DFT results

MgAgAs-type ScAuSn, uniaxial [001] strain of +1.5%
functional: DFT (r2SCAN)
minimum optical phonon frequency ω_min at the Γ point (imaginary modes negative): 148.0 1/cm

Pb2TeS (R-3m)
functional: DFT (r2SCAN)
minimum optical phonon frequency ω_min at the Γ point (imaginary modes negative): 15.57 1/cm

bulk Janus 3R-MoSSe, uniaxial [11-20] strain of -2%
functional: PBE+D3(BJ)
minimum optical phonon frequency ω_min at the Γ point (imaginary modes negative): 206.0 1/cm
⟨ε_∞⟩: 13.99
n_avg (long-wavelength limit, mean over directions): 3.740

orthorhombic NiSi (Pnma), biaxially strained by +3% in the (001) plane, cell otherwise fixed
functional: GFN1-xTB (tight binding)
remark: doubtful: it relaxed to a cell whose proportions differ from the given one's by over 8%
minimum optical phonon frequency ω_min at the Γ point (imaginary modes negative): 36.35 1/cm

Pt2Si (I4/mmm)
functional: DFT-PBEsol
minimum optical phonon frequency ω_min at the Γ point (imaginary modes negative): 140.8 1/cm

Ca2ZrTiO6 (I4/m)
functional: DFT-PBEsol
minimum optical phonon frequency ω_min at the Γ point (imaginary modes negative): -141.6 1/cm
⟨ε_∞⟩: 5.410
n_avg (long-wavelength limit, mean over directions): 2.326
Δn (n_e − n_o): 0.026

NaBiPI (R3m)
functional: DFT (LDA)
minimum optical phonon frequency ω_min at the Γ point (imaginary modes negative): 60.50 1/cm

Cd2SeTe (R-3m), constrained to the Sn2SeTe lattice
functional: DFT-PBE
minimum optical phonon frequency ω_min at the Γ point (imaginary modes negative): -73.54 1/cm

Sr2NbTiO6 (P4/mmm)
functional: DFT-PBE
minimum optical phonon frequency ω_min at the Γ point (imaginary modes negative): 83.94 1/cm

CdZnGeO4 (Pmma)
functional: MACE-MPA-0+D3(BJ) (machine-learned potential)
minimum optical phonon frequency ω_min at the Γ point (imaginary modes negative): 23.21 1/cm

YAlO3 (R32), uniaxial [1-100] strain of +2.4%
functional: DFT-PBEsol
minimum optical phonon frequency ω_min at the Γ point (imaginary modes negative): 119.6 1/cm

YZn4Al8 (I4/mmm)
functional: PET-OMat-S (machine-learned potential)
minimum optical phonon frequency ω_min at the Γ point (imaginary modes negative): 38.26 1/cm

HfTe2, two-dimensional (2D) nanosheet
functional: DFT (r2SCAN)
remark: doubtful
minimum optical phonon frequency ω_min at the Γ point (imaginary modes negative): 75.54 1/cm

Li2TaVO6 (R3), constrained to the Li2TaNbO6 lattice
functional: MACE-MPA-0 (machine-learned potential)
minimum optical phonon frequency ω_min at the Γ point (imaginary modes negative): 131.0 1/cm

Hf2VNiSi4 (Pm)
functional: PET-OMat-S (machine-learned potential)
minimum optical phonon frequency ω_min at the Γ point (imaginary modes negative): 85.45 1/cm

YInGa2O6 (P-3m1)
functional: MACE-MPA-0 (machine-learned potential)
minimum optical phonon frequency ω_min at the Γ point (imaginary modes negative): 90.40 1/cm